Computed values

1. (001) NaCl-type potassium hydride surface, thickness t = 16.8 Å: HSE (remark: doubtful: the cell, or its vacuum, may be too small for this result) E_vac − E_CBM 0.77 eV